Within PET-OMat-S (machine-learned potential), BaRuAs (space group P4/nmm, #129) (+2% biaxial strain in the (001) plane) is found to have a strain energy of 8.818 meV atom⁻¹ and an average in-plane stress (σxx + σyy)/2 (tensile > 0) of 2.434 GPa.

TiN (-1.2% biaxial strain in the (111) plane) was studied in GFN1-xTB (tight binding), where its strain energy equals 2.887 meV atom⁻¹ and its average in-plane stress (σxx + σyy)/2 (tensile > 0) equals -4.852 GPa.